r²SCAN+rVV10//rev-vdW-DF2 gives the reaction H2* → 2 H* on Rh(211) precovered with 2.2 (MeCp) per nm² (1.78 nm² cell) (remark: the same calculation in rev-vdW-DF2 missed its lab check on clean surfaces' barriers; any barrier to entering the layer is left out; no saddle, as the path falls straight to the products; the slab's lower magnetic state isn't used) an Ea,app along the proposed path (gas-phase reactant as reference) of -0.53 eV. RPBE//rev-vdW-DF2 gives the reaction Mo(CH2CHCH2)Cp(CO)2* → MoCp(CO)2* + CH2CHCH2* on Mo(110) precovered with 9.1 NH per nm² (1.75 nm² cell) (remark: the layer has a lower arrangement that the search missed; the layer rearranges into a higher form than its reference, and a lower one may exist; the barrier may be far too high, as the top wasn't joined to the reactant; no saddle, as the path falls straight to the products) an Ea,app along the proposed path (gas-phase reactant as reference) of 0.96 eV. rev-vdW-DF2 gives the reaction Ir(C2H4)2(Cp)* → Ir(cyclo[CCHCHCHCH])(C2H4)2* + H* on Ir(111) precovered with 5.0 O per nm² (1.61 nm² cell) (remark: this method missed its lab check on clean surfaces' barriers; the barrier may be too low, as DFT didn't follow the whole path; any barrier to entering the layer is left out; no saddle, as the path falls straight to the products) an Ea,app along the proposed path (gas-phase reactant as reference) of -0.92 eV. optB88-vdW//rev-vdW-DF2 gives the reaction Ru(PhEt)(chd)* → Ru(PhEt)* + chd* on Ru(10-15) precovered with 5.9 NH per nm² (1.69 nm² cell, PhEt: ethylbenzene, chd: 1,3-cyclohexadiene) (remark: the same calculation in rev-vdW-DF2 missed its lab check on clean surfaces' barriers; the layer rearranges into a higher form than its reference, and a lower one may exist; the search may have missed a lower arrangement of the layer; no saddle, as the path falls straight to the products; the top lies below the separated reactants or products) an Ea,app along the proposed path (gas-phase reactant as reference) of -2.93 eV. optB88-vdW//rev-vdW-DF2 gives MoCl₄(ads) → MoCl₃(ads) + Cl(ads) on tetragonal MoSi₂(112) (Si termination, Cl precoverage 8.1 nm⁻²) (1.24 nm² cell) (remark: the same calculation in rev-vdW-DF2 missed its lab check on clean surfaces' barriers; the layer has a lower arrangement that the search missed; the surface itself rearranges; may include a further rebuilding of the surface; no saddle, and the path may rise further) an Ea,app along the proposed path (gas-phase reactant as reference) of 1.41 eV.